First-principles data

Crystal & Space group & Functional & Result \\
\hline
Nb2 Sn3 & Cmce & WC & density of states within about 0.4 eV of the Fermi level 0.578 states/eV per atom \\
Ge1 Ir1 Ti1 & Pnma & hybrid DFT (HSE06) & volume 15.1 Å³/atom \\